Relaxed structures from a DFT study of Al on In's site at the In core of the 90° Shockley partial in InP (F-43m)

They can include metastable forms and reference structures, such as a clean host or a free molecule. Learned potentials proposed many of the starting structures, and made any amorphous part.

The defect in the dipole's cell (AlIn287P288, charge +2), relaxed in r2SCAN:
576
Lattice="20.4103 -20.5032 0.021 22.9027 20.5032 -0.0398 0 0 16.707" pbc="T T T"
In 23.624 -16.655 0.015
P 11.414 -10.674 0.024
In 8.963 -6.361 0.017
In 30.702 -6.431 0.019
P 30.782 -3.866 0.004
P 37.692 -3.936 -0.002
P 8.886 -3.79 0.02
In 3.97 -2.981 0.012
In 1.12 0.427 0.008
In 8.327 0.47 0.044
P 36.88 2.933 -0.007
P 17.414 6.435 -0.006
P 24.594 6.422 -0.01
P 31.879 6.357 0.038
In 34.304 7.243 -0.006
In 19.822 7.275 -0.011
In 27.018 7.269 -0.002
P 12.634 9.765 -0.015
P 19.832 9.824 -0.001
P 27.054 9.832 -0.006
In 15.028 10.616 0.027
In 22.232 10.69 -0.012
In 29.475 10.69 0.009
P 22.183 13.247 -0.016
P 29.452 13.259 -0.012
In 17.387 14.02 -0.006
In 24.588 14.102 -0.02
P 24.462 16.659 -0.035
In 19.638 17.489 -0.031
P 3.553 -0.442 0.079
In 31.865 3.778 0.111
P 15 13.163 0.084
In 33.186 -3.088 0.286
P 33.934 -0.618 0.9
P 36.007 -0.632 1.742
In 11.478 0.701 1.938
P 11.3 3.203 1.943
In 12.663 -6.345 2.042
P 12.732 -3.755 1.964
In 15.238 -3.002 2.045
P 30.051 -0.5 2.001
In 25.386 0.445 1.984
In 40.853 0.445 2.04
In 6.786 3.909 2.026
In 9.063 7.267 2.013
P 22.851 20.055 2.049
P 17.63 -17.51 2.09
In 20.04 -16.651 2.096
P 19.913 -14.097 2.094
P 27.081 -14.056 2.068
In 15.028 -13.275 2.1
In 22.317 -13.242 2.093
P 15.034 -10.693 2.096
P 22.285 -10.686 2.086
P 29.452 -10.696 2.065
In 31.855 -9.898 2.083
In 10.208 -9.78 2.118
In 17.462 -9.836 2.095
In 24.682 -9.821 2.087
P 31.844 -7.364 2.087
P 17.518 -7.265 2.097
P 24.72 -7.267 2.081
P 10.221 -7.189 2.108
In 19.946 -6.416 2.086
In 27.12 -6.424 2.08
P 20.099 -3.852 2.086
P 27.227 -3.867 2.069
P 5.237 -3.807 2.111
In 36.515 -3.144 2.1
In 22.527 -2.975 2.072
In 29.623 -3.04 2.089
In 7.654 -2.903 2.134
P 15.758 -0.455 2.091
P 22.939 -0.433 2.05
In 4.819 0.437 2.128
In 18.225 0.431 2.079
P 4.429 2.98 2.063
P 18.465 2.981 2.07
P 25.699 2.992 2.056
In 35.545 3.715 2.08
In 28.158 3.823 2.068
In 13.739 3.938 2.096
In 20.883 3.855 2.069
P 35.506 6.313 2.07
P 20.991 6.408 2.079
P 28.236 6.39 2.079
P 13.821 6.462 2.076
In 30.672 7.233 2.131
In 16.231 7.262 2.092
In 23.399 7.28 2.079
P 16.236 9.802 2.11
P 23.433 9.839 2.079
P 30.699 9.816 2.097
In 18.63 10.66 2.089
In 25.846 10.699 2.08
P 18.583 13.21 2.091
P 25.817 13.262 2.072
In 20.97 14.083 2.074
In 28.232 14.13 2.079
P 20.841 16.639 2.057
In 23.228 17.508 2.051
In 34.224 -6.541 2.218
P 7.306 -0.349 2.232
P 33.032 2.882 2.249
P 34.166 -4.004 2.406
In 32.353 0.414 2.648
P 12.325 -0.459 4.002
In 28.83 0.427 4.032
In 37.089 0.424 3.992
In 11.593 -2.959 4.117
P 26.443 -0.442 4.12
P 39.571 -0.439 4.059
In 1.15 0.433 4.149
In 21.76 0.437 4.148
P 14.9 3.007 4.142
P 36.852 2.968 4.149
In 39.292 3.834 4.131
In 24.491 3.855 4.145
P 10.243 6.53 4.135
P 24.445 16.65 4.143
In 19.642 17.525 4.133
P 21.245 -17.52 4.178
In 23.644 -16.66 4.177
P 16.276 -14.108 4.182
P 23.509 -14.109 4.179
In 18.696 -13.253 4.181
In 25.897 -13.247 4.176
P 11.417 -10.686 4.197
P 18.677 -10.692 4.177
P 25.854 -10.698 4.171
In 28.252 -9.88 4.159
In 13.833 -9.785 4.178
In 21.09 -9.837 4.175
P 21.141 -7.277 4.169
P 28.251 -7.338 4.166
P 13.86 -7.196 4.162
In 30.661 -6.593 4.182
In 16.308 -6.377 4.176
In 23.546 -6.408 4.167
In 9.018 -6.261 4.201
P 30.642 -4.071 4.16
P 23.687 -3.851 4.158
P 37.706 -3.904 4.202
P 16.421 -3.8 4.176
P 9.039 -3.646 4.207
In 3.944 -2.988 4.188
In 18.897 -2.984 4.165
In 26.093 -2.989 4.154
P 3.566 -0.442 4.169
P 19.304 -0.439 4.197
In 14.697 0.47 4.226
P 29.352 2.946 4.179
P 22.062 2.985 4.152
P 7.859 3.111 4.162
In 17.31 3.856 4.163
In 10.212 4.012 4.162
P 31.875 6.348 4.243
P 17.4 6.402 4.177
P 24.605 6.416 4.159
In 34.307 7.228 4.165
In 12.649 7.304 4.172
In 19.803 7.258 4.169
In 27.028 7.277 4.163
P 12.642 9.836 4.17
P 19.825 9.809 4.173
P 27.073 9.846 4.164
In 15.051 10.621 4.209
In 22.223 10.68 4.168
In 29.495 10.723 4.177
P 22.176 13.236 4.162
P 29.5 13.307 4.163
In 17.396 14.046 4.185
In 24.579 14.094 4.157
In 31.849 3.769 4.332
P 15.028 13.156 4.261
In 8.353 0.6 4.408
In 32.928 -3.126 4.485
P 32.254 -0.637 5.124
In 10.813 0.61 5.755
P 30.174 -0.633 5.943
P 36.128 -0.502 6.138
In 40.83 0.431 6.148
P 17.528 -7.256 6.25
P 20.102 -3.852 6.242
In 29.585 -3.127 6.234
In 22.528 -2.979 6.246
P 22.93 -0.437 6.233
In 25.347 0.458 6.229
P 18.469 2.979 6.247
P 25.676 3.002 6.244
P 11.415 3.063 6.184
In 20.882 3.846 6.242
In 28.121 3.852 6.239
P 13.831 6.436 6.242
In 9.049 7.304 6.243
In 23.401 7.269 6.247
P 25.8 13.24 6.245
In 20.975 14.097 6.247
In 28.213 14.099 6.246
P 20.839 16.655 6.225
In 23.227 17.523 6.229
P 22.866 20.074 6.195
P 17.609 -17.52 6.261
In 20.027 -16.666 6.265
P 19.904 -14.109 6.27
P 27.076 -14.058 6.282
In 22.31 -13.255 6.269
In 15.072 -13.23 6.272
P 15.052 -10.661 6.262
P 22.279 -10.697 6.264
P 29.446 -10.662 6.264
In 31.852 -9.869 6.286
In 10.213 -9.779 6.284
In 17.478 -9.821 6.262
In 24.676 -9.831 6.258
P 24.708 -7.278 6.257
P 31.846 -7.332 6.295
P 10.226 -7.188 6.284
In 27.111 -6.454 6.256
In 19.954 -6.411 6.254
In 12.664 -6.32 6.272
P 27.192 -3.901 6.253
P 5.198 -3.849 6.27
P 12.733 -3.725 6.286
In 36.51 -3.049 6.274
In 7.602 -2.929 6.284
In 15.238 -2.927 6.292
P 6.997 -0.434 6.329
In 4.623 0.428 6.306
In 18.112 0.437 6.298
P 4.375 2.982 6.266
In 35.641 3.84 6.28
In 6.736 3.899 6.278
In 13.799 3.894 6.259
P 20.993 6.402 6.253
P 28.225 6.412 6.259
P 35.556 6.4 6.256
In 16.23 7.261 6.273
In 30.659 7.26 6.306
P 16.242 9.804 6.295
P 23.43 9.827 6.253
P 30.696 9.835 6.272
In 18.637 10.655 6.263
In 25.842 10.68 6.252
P 18.595 13.204 6.264
In 34.238 -6.525 6.364
P 15.648 -0.383 6.402
P 33.219 2.938 6.43
P 34.193 -3.983 6.482
In 33.847 0.462 6.82
P 10.549 -0.444 8.086
P 26.638 -0.435 8.242
In 29.128 0.435 8.183
In 37.369 0.402 8.17
In 28.27 -9.806 8.35
P 21.14 -7.269 8.346
P 13.89 -7.231 8.336
In 16.332 -6.406 8.343
In 23.549 -6.402 8.346
P 16.481 -3.847 8.332
P 23.695 -3.84 8.336
In 18.928 -2.993 8.337
In 26.104 -2.964 8.334
In 11.262 -2.917 8.279
P 19.366 -0.457 8.317
P 39.759 -0.452 8.284
In 21.771 0.444 8.312
P 36.884 2.934 8.347
P 7.926 2.985 8.335
P 22.06 2.991 8.334
P 29.386 2.976 8.306
P 14.995 3.108 8.34
In 39.301 3.847 8.327
In 10.275 3.912 8.303
In 17.372 3.912 8.343
In 24.483 3.867 8.333
P 24.594 6.42 8.342
P 10.25 6.453 8.309
In 34.304 7.245 8.348
In 12.647 7.271 8.33
In 19.834 7.29 8.344
P 12.647 9.805 8.338
P 27.05 9.825 8.347
In 22.238 10.697 8.342
P 29.437 13.243 8.342
P 22.184 13.252 8.338
In 17.395 14.031 8.348
In 24.588 14.104 8.334
P 24.456 16.66 8.319
In 19.644 17.495 8.323
P 21.217 -17.525 8.362
In 23.606 -16.656 8.37
P 16.282 -14.097 8.364
P 23.507 -14.099 8.362
In 18.703 -13.245 8.361
In 25.885 -13.196 8.355
P 11.414 -10.673 8.378
P 18.677 -10.683 8.354
P 25.871 -10.649 8.351
In 13.839 -9.807 8.356
In 21.092 -9.831 8.353
P 28.302 -7.256 8.352
In 8.946 -6.378 8.375
In 30.703 -6.426 8.372
P 30.783 -3.862 8.358
P 37.698 -3.926 8.352
P 8.849 -3.819 8.378
In 3.962 -2.982 8.368
P 3.545 -0.442 8.432
In 1.115 0.426 8.363
In 8.16 0.414 8.418
P 17.441 6.45 8.354
P 31.879 6.357 8.391
In 27.017 7.265 8.351
P 19.841 9.837 8.354
In 15.043 10.638 8.383
In 29.469 10.679 8.362
P 15.008 13.182 8.439
In 14.528 0.599 8.536
In 31.865 3.778 8.464
In 33.187 -3.085 8.639
P 33.936 -0.615 9.254
In 12.049 0.615 9.837
P 36.009 -0.628 10.095
P 12.749 -3.712 10.297
In 25.401 0.447 10.329
P 17.633 -17.509 10.449
P 27.079 -14.057 10.426
P 15.035 -10.692 10.448
P 22.286 -10.686 10.442
P 29.446 -10.669 10.431
In 31.854 -9.887 10.438
In 17.464 -9.838 10.443
In 24.683 -9.819 10.443
P 31.844 -7.353 10.443
P 17.52 -7.269 10.439
P 24.72 -7.265 10.436
In 19.947 -6.417 10.435
In 27.121 -6.423 10.44
In 12.668 -6.301 10.392
P 20.103 -3.854 10.43
P 27.226 -3.864 10.425
In 22.529 -2.972 10.421
In 29.623 -3.039 10.443
In 15.275 -2.939 10.397
P 15.919 -0.451 10.421
P 30.047 -0.498 10.354
P 22.961 -0.432 10.384
In 18.288 0.432 10.427
In 40.862 0.446 10.4
P 4.388 2.975 10.432
P 18.495 2.986 10.431
P 25.703 2.994 10.408
P 11.414 3.053 10.399
In 35.546 3.716 10.433
In 28.161 3.826 10.421
In 6.741 3.903 10.391
In 20.894 3.86 10.429
In 13.771 3.963 10.392
P 35.506 6.314 10.423
P 21.003 6.413 10.433
P 28.239 6.392 10.433
P 13.84 6.489 10.431
In 9.053 7.298 10.384
In 16.246 7.278 10.439
In 23.406 7.283 10.433
P 23.435 9.841 10.434
In 18.639 10.67 10.443
In 25.846 10.698 10.435
P 18.588 13.219 10.446
P 25.811 13.259 10.427
In 20.975 14.09 10.43
In 28.226 14.122 10.434
P 20.843 16.645 10.413
In 23.23 17.512 10.409
P 22.863 20.06 10.416
In 20.044 -16.651 10.459
P 19.914 -14.098 10.45
In 15.029 -13.274 10.453
In 22.318 -13.243 10.451
In 10.213 -9.77 10.471
P 10.231 -7.18 10.459
P 5.223 -3.819 10.466
In 36.517 -3.14 10.455
In 7.642 -2.925 10.504
In 4.781 0.433 10.504
In 30.675 7.236 10.485
P 16.247 9.817 10.464
P 30.704 9.819 10.451
In 34.226 -6.534 10.573
P 7.238 -0.385 10.637
P 33.032 2.883 10.602
P 34.167 -3.998 10.761
In 32.351 0.414 11
P 12.322 -0.392 12.238
In 37.089 0.425 12.346
P 39.571 -0.438 12.413
In 28.829 0.429 12.388
P 21.247 -17.52 12.547
P 16.275 -14.108 12.535
P 23.509 -14.109 12.54
In 18.696 -13.252 12.535
In 25.897 -13.246 12.531
P 18.676 -10.691 12.53
P 25.854 -10.697 12.53
In 28.252 -9.88 12.533
In 13.831 -9.779 12.527
In 21.089 -9.835 12.528
P 21.139 -7.275 12.522
P 28.25 -7.338 12.529
P 13.86 -7.189 12.506
In 30.659 -6.593 12.539
In 16.314 -6.392 12.521
In 23.544 -6.404 12.521
In 9.03 -6.246 12.549
P 30.64 -4.07 12.516
P 16.44 -3.825 12.515
P 23.685 -3.846 12.512
In 3.946 -2.989 12.547
In 18.91 -2.991 12.514
In 26.092 -2.984 12.509
In 11.633 -2.871 12.451
P 19.411 -0.46 12.522
P 26.441 -0.438 12.477
In 1.158 0.433 12.526
In 14.721 0.426 12.461
In 21.833 0.44 12.503
P 29.352 2.948 12.534
P 14.899 2.987 12.474
P 22.08 2.992 12.511
P 36.852 2.968 12.503
P 7.868 3.104 12.503
In 17.297 3.848 12.503
In 39.292 3.834 12.487
In 24.504 3.861 12.502
In 10.236 3.977 12.488
P 17.407 6.397 12.524
P 24.612 6.422 12.515
P 10.252 6.505 12.474
In 34.307 7.23 12.518
In 12.648 7.311 12.51
In 19.806 7.258 12.517
In 27.034 7.282 12.518
P 12.64 9.842 12.524
P 19.827 9.81 12.527
P 27.078 9.851 12.518
In 22.225 10.682 12.522
In 29.501 10.73 12.529
P 22.178 13.238 12.517
P 29.51 13.314 12.515
In 17.396 14.047 12.54
In 24.58 14.095 12.513
P 24.447 16.651 12.501
In 19.642 17.526 12.489
In 23.646 -16.661 12.557
P 11.418 -10.684 12.55
P 37.707 -3.902 12.557
P 9.07 -3.633 12.558
P 3.576 -0.442 12.569
P 31.876 6.35 12.597
In 15.051 10.624 12.559
P 15.028 13.159 12.615
In 31.849 3.77 12.685
In 32.926 -3.125 12.84
In 8.35 0.594 12.758
P 32.251 -0.636 13.478
In 10.861 0.698 14.002
P 30.171 -0.633 14.298
P 36.124 -0.505 14.49
In 40.824 0.43 14.505
In 13.732 3.9 14.52
P 17.607 -17.52 14.619
In 20.025 -16.664 14.626
P 19.902 -14.107 14.626
P 27.083 -14.061 14.634
In 22.308 -13.252 14.625
In 15.07 -13.23 14.624
P 15.051 -10.661 14.611
P 22.275 -10.694 14.62
P 29.455 -10.7 14.626
In 31.851 -9.877 14.642
In 10.214 -9.777 14.637
In 17.478 -9.825 14.616
In 24.672 -9.829 14.613
P 17.528 -7.261 14.604
P 24.705 -7.276 14.612
P 10.23 -7.185 14.634
In 27.108 -6.451 14.615
In 19.954 -6.415 14.61
In 12.666 -6.318 14.617
P 20.106 -3.854 14.599
P 27.189 -3.898 14.609
P 5.218 -3.838 14.624
P 12.734 -3.723 14.627
In 29.583 -3.127 14.589
In 36.507 -3.052 14.628
In 15.247 -3.008 14.632
In 22.533 -2.978 14.603
In 7.63 -2.931 14.627
P 15.779 -0.467 14.595
P 22.946 -0.437 14.611
In 18.245 0.431 14.585
In 25.359 0.461 14.597
P 4.422 2.986 14.634
P 18.468 2.981 14.595
P 25.682 3.005 14.603
In 35.638 3.84 14.633
In 6.789 3.901 14.634
In 20.889 3.851 14.594
In 28.126 3.856 14.595
P 13.831 6.436 14.584
P 20.994 6.405 14.606
P 28.228 6.415 14.615
P 35.555 6.4 14.609
In 9.07 7.258 14.596
In 16.228 7.261 14.606
In 23.403 7.272 14.601
P 16.239 9.801 14.646
P 23.433 9.83 14.607
P 30.698 9.839 14.625
In 18.634 10.652 14.615
In 25.846 10.686 14.606
P 18.594 13.2 14.618
P 25.809 13.247 14.599
In 20.974 14.094 14.602
In 28.223 14.107 14.597
P 20.838 16.652 14.581
In 23.226 17.521 14.586
P 22.859 20.071 14.557
P 31.844 -7.34 14.651
In 34.235 -6.53 14.719
P 7.072 -0.424 14.739
In 4.674 0.433 14.69
P 11.331 3.144 14.651
In 30.661 7.264 14.661
P 34.19 -3.988 14.837
P 33.217 2.937 14.784
In 33.844 0.461 15.174
P 10.86 -0.364 16.469
In 29.13 0.435 16.541
In 37.362 0.401 16.523
P 39.749 -0.458 16.636
P 26.64 -0.434 16.609
Al 10.254 3.942 16.62
P 21.231 -17.523 16.715
P 16.279 -14.095 16.717
P 23.51 -14.098 16.713
In 18.699 -13.243 16.716
In 25.888 -13.196 16.703
P 18.673 -10.681 16.711
P 25.871 -10.65 16.702
In 13.84 -9.814 16.707
In 21.088 -9.829 16.708
In 28.274 -9.819 16.698
P 21.137 -7.267 16.703
P 28.303 -7.267 16.703
P 13.889 -7.237 16.684
In 16.334 -6.422 16.702
In 23.547 -6.402 16.702
P 16.484 -3.857 16.697
P 23.694 -3.84 16.694
In 18.936 -3.002 16.693
In 26.103 -2.962 16.691
In 11.31 -2.912 16.65
P 19.345 -0.458 16.693
In 21.765 0.441 16.682
In 15.086 0.676 16.683
P 22.057 2.989 16.688
P 29.387 2.976 16.662
P 8.078 3.053 16.686
P 14.902 3.146 16.671
In 39.295 3.848 16.68
In 17.358 3.902 16.685
In 24.484 3.868 16.688
P 10.248 6.317 16.662
In 12.624 7.225 16.673
